Computed values

formula, symmetry, functional, result
BiPd2Ba, #62, DFT (r2SCAN), theoretical density 9.06 g/cm³; ΔE vs. competing phases 3 meV/atom; cohesive energy of the solid 3.80 eV atom⁻¹; density of states at the Fermi energy 0.34 per eV per atom
Sn3BaO4, #190, "r²SCAN, quasi-harmonic to first order", thermal expansion coefficient along the c axis at room temperature calculated with r2SCAN 11.0 ppm/K